DFT results

Crystal; Symmetry; Case; Method; Remark; Result
RhScS; F4̄3m; -; DFT-r2SCAN; -; "lattice parameter a 5.897 Å; ρ 5.829 g/cm3; mean NN distance 2.553 Å; average distance from S to its 4 nearest neighbors 2.553 Å"
Mn₃Mg₃Se₄Te₂; P3m1; (0001)-plane biaxial strain: +3%, cell clamped out of plane; DFT-HSE06; not the ground state; magnetic moment 1.25 μB per atom
VSb₄; C2/c; -; PBEsol+DMFT; -; calculated band-gap energy 0.00 eV
AgNiHf; I4mm; -; vdW-DF-C09; -; ΔE_f -0.25 eV atom⁻¹